Simulation summary

Compound, Symmetry, Case, Theory, Remark, Result
"Cl-doped Rh(100) (one substitutional dopant, site 1.8 Å below the surface)", -, -, rev-vdW-DF2, "metastable, as the impurity lies over 1 eV lower away from the site", height of the chlorine atom over the uppermost atoms of the pristine surface -2.39 angstrom; Δr(Cl) relative to the lattice site 0.56 angstrom; Cl–Rh NN distance 2.38 angstrom; atoms-in-molecules (AIM) charge of chlorine -0.31 e; max. host atom displacement 0.07 angstrom
monoclinic HfO2, P21/c, "Se on O's site, on the O site with 3 Hf neighbours at a mean 2.08 Å, net spin 1 μB at charge +3 and 0 μB at charge +2", DD-r²SCAN, it has rearranged away from the named sites; one charge is never the lowest (negative U); the host also self-traps holes; such values missed their lab check, "vertical luminescence energy for valence-band hole capture, initial defect charge +2 0.48 eV; vertical optical ionization energy, hole to the valence band, initial charge state +3 2.80 eV"
SiF(CH3)3(ads) on W(110), -, -, rev-vdW-DF2, this method missed its lab check, "adsorption energy (negative values indicate binding) -0.54 eV; formation energy ΔEf with respect to gaseous CH4, SiH4, HF and H2 -1.24 eV"
SiO2 layer on Si0.75Ge0.25(001) strained to match silicon in-plane, -, "Si dangling bond (backed by two Si and one Ge, a model of the Pb1 centre) near the interface, 1.0 Å into the Si0.75Ge0.25 from interface 1, total charge 0, reaction: Si-H + H2O → Si-OH + H2", r²SCAN+rVV10, one path at one site in one model; not checked against measurements, energy of the initial state with respect to a lone neutral passivated site and a free H2O molecule -0.41 eV; energy of the transition state with respect to a lone neutral passivated site and a free H2O molecule 1.64 eV
amorphous SiO2 with 4.1 OH per nm², -, "tetrakis(ethylmethylamido)hafnium adsorbed on a full inhibitor layer of (dimethylamino)trimethylsilane (bound by SiMe3(NMe2) + H* → SiC3H9* + C2H7N; 2.8 per nm²), less one molecule per cell,, 1.45 nm² cell", r²SCAN+rVV10, not checked against measurements; one patch of a glass that a learned potential made; the slab has a lower form, "adsorption energy for molecular (undissociated) adsorption, negative if favourable -0.82 eV"
amorphous Ga-Zn mixed oxide with a molar Ga-to-Zn ratio of 5:1, -, "O atom (bonded to 1 Ga and 2 Zn; 3.59 Å from the defect) at interstitial H (charge +1; as a hydroxyl; nearest metals Zn at 2.4 Å, Ga at 2.6 Å, Ga at 2.6 Å, Zn at 2.8 Å and Zn at 2.8 Å)", DFT (r2SCAN), such values missed their lab check; a learned potential made the glass, ¹⁷O quadrupolar coupling constant C_Q 6.28 MHz; EFG tensor asymmetry 0.02
"Si0.5Ge0.5(100)-(2×1), with one Cl on each dimer atom, after replacing 3.3 Cl per nm² by F", -, cell area 1.23 nm², HSE06//r²SCAN+rVV10, one random arrangement of the alloy; r2SCAN+rVV10 missed its lab check on level shifts, "E_VBM − E_vac for the upper half of the slab -6.90 eV; lowest unoccupied eigenvalue of the upper half of the slab, aligned to the vacuum level -5.25 eV"
gas-phase reaction RuF6 + SiH4 → RuHF5 + SiH3F, -, -, CCSD(T)//PBE0-D3(BJ), "not checked against measurements; a species has a lower, rearranged form", enthalpy change of the reaction at 298 K -181.8 kJ/mol
Sc/Ta co-doped tetragonal Hf0.5Zr0.5O2 (P42/nmc) with 3.12% Sc and 3.12% Ta on the cation sites, -, "cell and ions relaxed to zero stress, single Hf15Zr15ScTaO64 SQS cell", r²SCAN+rVV10, -, V per cation 33.20 Å³
an O vacancy near the interface of HfO2 on Si(001), -, "5.3 Å into the amorphous HfO2 from interface 1, the upper (001) face of Si against HfO2, at a site bonded to 3 Hf, Fermi level at the VBM of Si, against O2 molecules", DFT (r2SCAN), one site in one model; the defect moves or rebonds away from this site; not converged with the cell's size; a lower structure may be missing; not checked against measurements, formation energy for a defect charge of +2 3.01 eV
In_ad on free-standing ML InSe, -, -, dielectric-dependent range-separated hybrid r²SCAN, -, most stable charge state for EF at midgap 1 e; most positive stable charge state 1 e; lower limit of the stable charge-state range -1 e
gas-phase reaction Si(CH3)3(N(CH3)2) + Si(NH2)(OSiH3)3 → Si(CH3)3(NH2) + Si(OSiH3)3(N(CH3)2), -, second reactant: a molecular model of an amino group on oxide; surface modeled: silicon oxynitride, transition-state theory with Eckart tunneling on ωB97M-V//ωB97X-D3(BJ), "not checked against measurements; part of the path wasn't followed, so the barrier may be higher", log10 of the reaction efficiency k/k_coll at 100 °C in the high-pressure limit -22.1; log10 of the reaction efficiency k/k_coll at 200 °C in the high-pressure limit -19.6; log10 of the reaction efficiency k/k_coll at 300 °C in the high-pressure limit -17.9; log10 of the reaction efficiency k/k_coll at 400 °C in the high-pressure limit -16.7
*Ru(C2H4)Cl3 → *RuCl3 + *C2H4 on the Al-terminated (100) facet of RuAl, -, -, RPBE//rev-vdW-DF2, this method puts whole depositions too far uphill; the program warned about an electronic state; a bond is so stretched that an adsorbate may be little more than its pieces, ΔE_rxn (species adsorbed separately) 0.65 eV
amorphous In-Ga-Zn oxide (In:Ga:Zn = 1:3:6), -, "Zn atom (bonded to 4 O; 3.07 Å from the defect) at an O vacancy holding one H (charge -1; as H on metal; the missing O was bonded to 2 In, 1 Ga and 1 Zn; nearest metals In at 2.0 Å, Zn at 2.0 Å, Ga at 2.5 Å, In at 2.6 Å and Zn at 3.1 Å)", DFT (r2SCAN), "not checked against measurements; a learned potential made the glass; the structure isn't a minimum in HSE06; metals trap two of the electrons, and in HSE06 such forms are almost never as stable as charge +1; includes a lasting rearrangement of the glass; without the cell's charged background, about 0.2 eV higher per unit of positive charge; with the core hole its sign may differ", initial-state contribution to the Zn 1s binding energy shift from the average over Zn atoms in the defect-free film -0.24 eV; initial-state chemical shift of the Zn 1s XPS binding energy from the same atom's defect-free value -0.18 eV
am-Ga2O3, -, "Ga atom (bonded to 5 O; 2.84 Å from the defect) at interstitial H (charge -1; as a hydroxyl; nearest metals Ga at 2.4 Å, Ga at 2.4 Å, Ga at 2.5 Å, Ga at 2.8 Å and Ga at 3.2 Å)", LAK on r²SCAN geometries, "such values missed their lab check; a learned potential made the glass; metals trap two of the electrons, and in HSE06 such forms are almost never as stable as charge +1; includes a lasting rearrangement of the glass", NQCC C_Q for Ga-71 13.2 MHz
surface reaction TiI4(ads) + H(ads) → TiI3(ads) + HI(ads) on N/Ti-terminated TiN(100), -, -, harmonic transition-state theory on r²SCAN+rVV10//rev-vdW-DF2, "the same calculation in rev-vdW-DF2 missed its lab check on barriers; an adsorbed state has a lower form, perhaps behind a barrier; a lower path, on which other bonds change too, may exist; DFT didn't follow the whole path", "log10 of the forward rate constant in s⁻¹ at 200 °C, per site at unit coverages 6.2; log10 of the forward rate constant in s⁻¹ at 300 °C, per site at unit coverages 7.2; log10 of the forward rate constant in s⁻¹ at 400 °C, per site at unit coverages 7.9"
initially clean Cu(111) after adsorption of 4.6 I atoms per nm², -, cell area 0.66 nm², r²SCAN+rVV10, -, no. of broken back bonds (whole cell) 0.0
Hf3Nb2Ga3, P63/mcm, r2SCAN-relaxed structure, HSE06 + Boltzmann transport with a constant mean free path, the same calculation in r2SCAN missed its lab check, Hall carrier concentration nH at 295 K (from the magnitude of the mean RH) 0.775 ×10²² cm⁻³; Hall-effect mobility at 295 K per nm of carrier mean free path 2.52 cm² V⁻¹ s⁻¹
"cerium-doped Hf0.5Zr0.5O2 in the polar Pca2_1 phase, Ce on 6.25% of cation sites", -, "biaxially strained (-3%) (111) film, single Hf15Zr15Ce2O64 SQS, coherent polarization reversal through the tetragonal structure", DFT-PBEsol, the same calculation in r2SCAN+rVV10 missed its lab check; real films switch at far lower fields, "intrinsic Ec from the steepest slope of the path (forward) 12.9 MV/cm; backward-switching intrinsic Ec, from the steepest gradient of the energy–polarization path 7.7 MV/cm"
gas-phase dissociation Mn(allyl)2 → Mn(allyl) + allyl, -, -, B2GP-PLYP-D3(BJ)//ωB97X-D3(BJ), not checked against measurements; a ground state's spin is unsure; spin-contaminated, D_0 2.19 eV
gaseous SnF4(SMe2), -, -, PBE0-D3(BJ), -, "electric dipole moment 7.08 D; HOMO level -8.72 eV; theoretical frontier orbital energy gap 6.50 eV; zero-point vibrational energy 225.7 kJ/mol; standard absolute molar entropy, 298 K 458 J/(mol K); strongest infrared absorption peak, harmonic wavenumber 224 cm^-1"
a shorted capacitor of tetragonal (P4mm) PbTiO3 (001) between Pt(001) electrodes, -, "17 cation planes thick, ending in PbO, fcc Pt strained to fit the film, abrupt single-domain model, planes counted from the interface that the polarization points away from", r²SCAN+rVV10, not checked against measurements, local cation–anion polar displacement normal to the interface at cation plane 1 0.47 angstrom; local cation–anion polar displacement normal to the interface at cation plane 2 0.31 angstrom; local cation–anion polar displacement normal to the interface at cation plane 3 0.45 angstrom; local cation–anion polar displacement normal to the interface at cation plane 4 0.33 angstrom; local cation–anion polar displacement normal to the interface at cation plane 5 0.45 angstrom; local cation–anion polar displacement normal to the interface at cation plane 6 0.33 angstrom
gas-phase reaction RuO → Ru + O, -, -, PBE0-D3(BJ), spin-orbit coupling is treated only roughly, Ru-O bond length to the leaving ligand in the reactant 1.693 angstrom; summed Wiberg-Mayer bond order to the departing ligand 1.92; relaxed force constant of the bond that breaks 689 N/m; atoms-in-molecules (AIM) charge on the leaving ligand in the reactant -0.71 e; vertical electronic dissociation energy (unrelaxed fragments) 458 kJ/mol
"monoclinic (P21/c) HfO2 with La on 6.25% of the cation sites, Al on 6.25% of the cation sites and compensating vacancies on 3.12% of the O sites", -, "stress-free, one quasi-random Hf28La2Al2O62 cell", r²SCAN+rVV10, -, Bader charge of La (average) 2.14 e; Bader charge of Hf (average) 2.72 e; Bader charge of Al (average) 2.59 e; Bader charge of O (average) -1.38 e
amorphous In-Ga-Zn oxide (In:Ga:Zn = 4:2:3), -, "O atom (bonded to 2 In and 2 Zn; 2.64 Å from the defect) at an O vacancy holding one H (charge +1; as H on metal; the missing O was bonded to 2 In and 1 Zn; nearest metals In at 2.0 Å, Zn at 2.1 Å, In at 2.1 Å, Ga at 3.5 Å and In at 3.5 Å)", DFT (r2SCAN), such values missed their lab check; a learned potential made the glass, ¹⁷O quadrupolar coupling constant C_Q 1.60 MHz; EFG tensor asymmetry 0.39
Ti2N (dititanium nitride), P42/mnm, "Ti vacancy diffusion, diffusion of the material's own atoms", DFT (r2SCAN), -, ground-state relaxation volume -2.7 Å³; saddle-point relaxation volume -1.7 Å³
zinc-blende GaAs, F-43m, "Cr on Ga's site, net spin 3 μB at charge 0 and 4 μB at charge -1", DD-r²SCAN + one-dimensional multiphonon theory with HSE06 coupling, "from an extrapolated curve; other routes probably dominate; such values missed their lab check badly, and real capture can be far faster", "direct multiphonon-emission cross section for valence-band hole capture at room temperature, q = -1 4.9e-23 cm²"
fcc Cu(111) / 4 atomic planes of fcc Rh(111) / fcc Cu(111) junction, -, "bottom → top, strain ε_max = 3.9%, 0° between close-packed rows, aligned leads", PBEsol + Landauer transport, the same calculation in r2SCAN missed its lab check on sharp joins of pure metals; an idealized interface, AR 0.264 fΩ m²; electron reflection coefficient R (mean) 22.6 %; Landauer conductance per unit cross-sectional area 0.8570 ×10¹⁵ S/m²
wurtzite Al0.67Sc0.33N with Ca on 4.17% of the cation sites and Ti on 4.17% of the cation sites, -, "stress-free, one quasi-random Al28Sc16Ti2Ca2N48 cell", r²SCAN+rVV10, this method missed its lab check, high-frequency relative permittivity ε∞ perpendicular to c 5.19; ε∞ (E ∥ c) 5.46
organosilicate glass (SiCOH) with one methyl group to each Si (modelled as Si22C22O33H66), -, "reaction Si-CH3 + HCl → Si-Cl + CH4 of one molecule with one Si-CH3 bond, at one 1.85 Å bond picked for a low product, with the attacked Si bonded to 2 O and 2 C, and the leaving C to 3 H and 1 Si at angles of 110°, 111° and 112° to the bond", PBE0-D3(BJ) on r²SCAN+rVV10 geometries, the same calculation in r2SCAN+rVV10 missed its lab check on reaction energies; the glass is a bond-switching model, "energy of reaction (referenced to the free gas and pristine glass, with the byproduct desorbed to the gas phase, negative when favorable) -1.19 eV"
amorphous In-Ga-Zn oxide (In:Ga:Zn = 1:2:1), -, "O atom (bonded to 3 Ga; to 1 In and 2 Ga without the defect; 3.93 Å from the defect) at an O vacancy (charge 0; the missing O was bonded to 3 In and 1 Ga; nearest metals In at 1.3 Å, Ga at 2.0 Å, In at 2.4 Å, In at 2.5 Å and Zn at 3.1 Å)", DFT (r2SCAN), such values missed their lab check; a learned potential made the glass, ¹⁷O quadrupolar coupling constant C_Q 5.44 MHz; EFG tensor asymmetry 0.58
NH3* + Br* -> NH2* + HBr* on Mo (111), -, -, rev-vdW-DF2, this method missed its lab check, activation barrier with respect to the separately adsorbed reactants 2.00 eV